Q: What does r2SCAN+rVV10 give for (Ca, Hf) co-doped layered hexagonal AlN with 8.33% Ca and 8.33% Hf on the cation sites, layers held flat (pinned to the wurtzite polymorph's (0001) surface mesh, biaxial in-plane strain of +1%, cation disorder from a single Al40Ca4Hf4N48 SQS)?
A: The average QTAIM atomic charge of Al is 2.52 e, the average QTAIM atomic charge of Ca is 1.36 e, the average QTAIM atomic charge of Hf is 2.34 e and the average QTAIM atomic charge of N is -2.40 e.

Task: estimate the r2SCAN meta-GGA result for B at the Cu/rock-salt TaN coincidence interface (Cu(111) ∥ TaN(111), Ta-terminated) (0.72 nm² of interface per solute atom, surface cell ratio 13:9, relative rotation 13.9°, residual TaN strain -2.3% / -2.3%) (remark: this method missed its lab check; an idealized interface, with no sites tried inside the TaN; the partner has distorted; the conductor would break within itself first).
Answer: change in Griffith work of interfacial separation per solute atom (Rice-Wang, negative if embrittling), solute on the copper fracture surface 1.47 eV and work of separation with solute minus that without, per area (solute on the Cu side of the fracture) 0.33 J m-2

Q: What does optB88-vdW//rev-vdW-DF2 give for hydrogen transfer to the surface (SiH4* → SiH3* + H*) on Si-terminated C54-TiSi2(111) with an initial F adatom density of 15.4 nm⁻² (periodic surface cell of 1.36 square nanometres) (remark: the same calculation in rev-vdW-DF2 missed its lab check on clean surfaces' barriers; the surface itself rearranges; the layer rearranges into a lower form than its reference; the layer has a lower arrangement that the search missed; counts from the reactant's rearranged layer; may include a further rebuilding of the surface; the barrier may be too low, as DFT didn't follow the whole path)?
A: The reaction barrier measured from the adsorbed reactant is 1.44 eV.

Q: What does HISS give for the point defect Pt_Si in 3C-silicon carbide [F-43m] (M_tot = 0 μ_B at q = +2, M_tot = 1 μ_B at q = +1) (remark: the same atoms are lower as another defect; the carrier changes its orbital on the way; such barriers missed their lab check, and real ones can be far lower)?
A: The non-radiative electron-capture barrier by Marcus theory, starting from charge state +2 is 2.02 eV, the classical h⁺ capture barrier (CCD curve crossing, q_initial = +1) is 0.29 eV and the Marcus-theory energy barrier to hole capture, initial charge +1 is 0.24 eV.

Q: What does r2SCAN on r2SCAN+rVV10 geometries give for a surface N atom (bonded to 3 Si, and to Zr of the adsorbate; 0.3 Å below the adsorbate-free surface's top heavy atom) beside reacted ZrCl4 (split into Cl2Zr (on N and Si) and 2 × Cl (on Si)) on clean β-Si3N4(10-10) surface (coverage 0.76 × 10¹⁴ cm⁻²) (remark: other products may be lower)?
A: The ground-state partial charge on N from Bader analysis is -2.29 e and the Bader charge of N with the core hole (hole charge included) is -1.73 e.

Q: What does r2SCAN ΔSCF on r2SCAN+rVV10 geometries give for an O atom (in C8H10O2Ru; bonded to C; the higher in binding energy of 2 such) of the adsorbed product of the step Ru(dmbd)(CO)3 → Ru(dmbd)(CO)2* + CO* (dmbd = 2,3-dimethylbutadiene) on Pt(111)-(2×2) with 0.25 ML of O in fcc sites (coverage 0.94 × 10¹⁴ cm⁻²) (remark: not checked against measurements; the program warned about the relaxation's electronic state; the product may have lower forms)?
A: The O 1s CLS after adding the surface's pre-adsorption work function (ref. O bonded to C in Ru(dmbd)(CO)3 gas) is -1.90 eV, the initial-state part of the O 1s shift (relative to O bonded to C in gaseous Ru(dmbd)(CO)3, after adding the adsorbate-free surface's work function) is 0.58 eV and the final-state (screening) part of the O 1s shift (relative to O bonded to C in gaseous Ru(dmbd)(CO)3, after adding the adsorbate-free surface's work function) is -2.48 eV.

Q: What does PBE0-D3(BJ)/SMD//B3LYP-D4 give for the aqueous cleavage of the Si-As bond of SiF3-AsH2 (a cluster model of arsenic-doped silicon) by HF (associative attack at 1 molar etchant, with 3 more water molecules included explicitly) (remark: this method missed its lab check; in ωB97M-V/SMD it lies below a neighboring minimum, so is no barrier from that side)?
A: The Gibbs energy of activation for TS1 measured from the separated reactants (Si-F formation and H transfer, 25 °C) is 35.2 kJ/mol.

Task: estimate the r2SCAN meta-GGA result for La_Zr-Ta_Hf in ordered Hf0.5Zr0.5O2 [Pc] (polar orthorhombic phase, Hf and Zr in alternate (001) planes, charge 0, atom: O with 1 Ta at 1.93 Å, 1 Hf at 2.24 Å and 1 Zr at 2.28 Å, 1.9 Å from the defect).
Answer: ground-state q_Bader(O) -1.26 e and defect-induced change in the Bader charge on oxygen 0.06 e

Q: What does HSE06 on r2SCAN geometries give for the Te PKA in antimony telluride (Sb2Te3) (tetradymite, 3 Sb neighbours, 140 atoms, 0 K, r2SCAN+rVV10 lattice, kick direction [0.93 -1 0.07 -0.01], 36° off the nearest bond, impact parameter 1.8 Å at the Sb atom 2.4 Å downstream, one simulation after a 8.29 eV kick) (remark: not checked against measurements)?
A: The stored energy of the relaxed damage is 3.00 eV.

Task: estimate the r2SCAN ΔSCF on r2SCAN+rVV10 geometries result for an O atom (bonded to C, and to Cu of the surface) of intact adsorbed acetic acid on pristine Cu(100) (coverage 0.99 × 10¹⁴ cm⁻²).
Answer: binding energy of the O 1s photoemission line (zero at the Fermi level, calibrated using one measured line) 532.36 eV

Q: What does r2SCAN+rVV10 give for a wurtzite-structured Zn0.67Mg0.33O(0001) thin film with titanium-terminated TiB2(0001) top and bottom electrodes shorted together (8 cation planes, zigzag-chain ordered alloy of the minority cation, AlB2-type TiB2 clamped to the film's in-plane lattice parameter, single-domain film) (remark: not checked against measurements; the electrode is strained by up to 7.3%; an interface reacted; carriers spilled into the film in r2SCAN+rVV10, so barriers and fields reflect a pinned band edge, not the interface)?
A: The film-center-to-bulk ratio of out-of-plane polarization is 105 %.

Q: What does r2SCAN + T-matrix give for the point defect Fe_i in aluminum nitride (AlN) (charge state +3, 1 unpaired electron) (remark: not checked against measurements; the defect's scattering is probably a little low; a charged defect's resonance can depend on the cell's size; leaves out scattering by the defect's spin or reorientation)?
A: The lowest resonance frequency in phonon scattering from the phase shifts, including broad resonances is 5.7 THz.